Pb2Cl5F [I4mm]
functional: vdW-DF3-opt2
remark: doubtful: it includes the strain energy of another functional's geometry
alloy formation enthalpy from the Fm-3m parent compounds PbF3 and PbCl3: -13.40 meV atom⁻¹

PtIrSi [P4/nmm]
functional: HSE06
calculated band-gap energy: 0.00 eV

Be2SSe [P-4m2], +1% biaxial strain in the (100) plane
functional: HSE06
calculated band-gap energy: 3.38 eV

Y6BiO12 [R-3], (11-20)-plane biaxial strain: -4.5%
functional: PBEsol
remark: without LO-TO splitting
highest optical phonon frequency at Γ: 671 cm^-1

Sr2Y [I4/mmm]
functional: MACE-MPA-0 (machine-learned potential)
E_f: 0.18 eV/atom

Pb2CuAuO4 [P4/mmm]
functional: mBEEF
electronic DOS in a window of about ±0.2 eV centered on the Fermi energy: 0.449 states/eV per atom

Ta2Nb4C3 [P-3m1]
functional: HSE06
volume per atom: 13.8 Å³/atom

Ti4AlSn [C2/m]
functional: r²SCAN
electronic DOS in a window of about ±0.2 eV centered on the Fermi energy: 0.622 states/eV per atom
Drude plasma energy ħω_p averaged over directions: 3.415 eV
orientationally averaged ρλ figure of merit: 17.41 10⁻¹⁶ Ω m²

InAl3N3P [Amm2], fixed GaAl3N3P cell
functional: vdW-DF2
calculated band-gap energy: 0.00 eV

PtRhB2 [I-4m2], at p = 3 GPa
functional: OFR2
electronic DOS in a window of about ±0.2 eV centered on the Fermi energy: 0.472 states/eV per atom
Fermi velocity averaged over the Fermi surface: 4.828 10⁵ m/s

In4AlN2As3 [R3m]
functional: r²SCAN
mass per unit volume: 5.644 g/cm3
mean nearest-neighbor separation: 2.354 angstrom
unit-cell parameter a: 3.907 angstrom
unit-cell parameter c: 49.34 angstrom
In-site bond distance averaged over the first neighbor shell: 2.439 angstrom

Hf2TiNbGe2 [P-4m2]
functional: HSE06
remark: doubtful: it includes the strain energy of another functional's geometry
E_f: -0.75 eV/atom

SnZr3STe7 [P3m1]
functional: LDA
electronic DOS in a window of about ±0.4 eV centered on the Fermi energy: 0.365 states/eV per atom

TiNb2N3 [Cm]
functional: r²SCAN
electronic DOS in a window of about ±0.2 eV centered on the Fermi energy: 0.529 states/eV per atom
Drude plasma energy ħω_p averaged over directions: 3.158 eV
orientationally averaged ρλ figure of merit: 14.76 10⁻¹⁶ Ω m²

ScCu3Ga2O6 [P-3m1]
functional: PBEsol
remark: doubtful
reciprocal of the direction-averaged inverse hole effective mass: 8.770 m0

AuInTe2 [P1], (001)-plane biaxial strain: -0.8%
functional: r²SCAN
strain energy: 0.743 meV atom⁻¹
mean in-plane stress σ∥ (positive = tensile): -0.454 GPa